## InGa5Sb6 (P-4m2), substitutional aluminum impurity at the gallium site (site 3 of 3), 1 in 10
MS0 results
remark: doubtful: it includes the strain energy of another functional's geometry
ΔE_sub: -0.22 eV

## AuGaSe2 (P4_2/m), substitutional iodine impurity at the selenium site, 1 in 16
GGA-PBEsol results
ΔE_sub: 1.18 eV

## ZrMoSi4C6 (Pmm2), substitutional hafnium impurity at the zirconium site, 1 in 4
OFR2 results
remark: doubtful: it includes the strain energy of another functional's geometry
ΔE_sub: -0.18 eV

## BaZnPb (P6_3/mmc), substitutional cadmium impurity at the zinc site, 1 in 8
optB88-vdW results
remark: doubtful: it includes the strain energy of another functional's geometry
ΔE_sub: -0.10 eV

## In2Ga5P7 (Cm), substitutional hafnium impurity at the indium site (site 2 of 2), 1 in 4
r²SCAN results
ΔE_sub: 0.33 eV

## Rb5NaO2Te (P4/mmm), substitutional arsenic impurity at the tellurium site, 1 in 4
r²SCAN results
ΔE_sub: 2.84 eV

## hexagonal YSi2, substitutional gadolinium impurity at the yttrium site, 1 in 8
GGA-PBEsol results
ΔE_sub: -0.17 eV

## Rh2PtIn (I4/mmm), substitutional silver impurity at the indium site, 1 in 8
GGA-PBEsol results
ΔE_sub: 1.61 eV

## AgInS2 (Pmn2_1), substitutional phosphorus impurity at the sulfur site (next to 1 Ag and 3 In), 1 in 16
MACE-MPA-0 (machine-learned potential) results
ΔE_sub: 0.52 eV

## Ag3NO3Se (R3c), substitutional antimony impurity at the silver site, 1 in 12
r²SCAN+rVV10 results
ΔE_sub: 0.84 eV

## Mg2Cd3Se5 (Cm), substitutional arsenic impurity at the selenium site (site 1 of 5), 1 in 15
PET-OMat-S (machine-learned potential) results
ΔE_sub: 1.88 eV

## LiBa3Ta2O9 (P-3m1), Nb substituting for Ta, 1 in 6
GGA-PBEsol results
ΔE_sub: 0.61 eV

## BaAg2Sn2 (I4/mmm), La substituting for Ba, 1 in 5
vdW-DF3-opt2 results
remark: doubtful: it includes the strain energy of another functional's geometry
ΔE_sub: 0.11 eV

## Ru2Pt3 (R-3m), substitutional palladium impurity at the platinum site (next to 12 Pt), 1 in 21
PET-OMAD-S (machine-learned potential) results
ΔE_sub: -0.12 eV

## Ta2NbSb (P4_2/mmc), substitutional molybdenum impurity at the niobium site, 1 in 8
GGA-PBEsol results
ΔE_sub: 0.27 eV

## Ba2SrS3 (P-3m1), substitutional yttrium impurity at the barium site, 1 in 18
PET-OMAD-S+D3(BJ) (machine-learned potential) results
ΔE_sub: -0.26 eV